We ran r2SCAN on rhombohedral scandium magnesium oxide (Sc2MgO4) (space group R3m) and found that its wavenumber of the lowest-lying optical phonon at the Brillouin zone centre (negative if imaginary) is 114.8 cm⁻¹, its relative permittivity ε_r (electronic contribution, averaged over directions) is 3.804, its long-wavelength refractive index n_∞ averaged over polarisation directions is 1.950 and its signed birefringence (n_ε − n_ω) is -0.062. As measured, unstrained Co2FeAl (Fm-3m) has a saturation moment per atom of 1.32 μB (low temperature compared to Tc, SQUID magnetometry). We ran r2SCAN on cubic Co2FeAl intermetallic (space group Fm-3m) (biaxially strained by -3% in the (001) plane) and found that its magnetic moment is 1.3 μB/atom.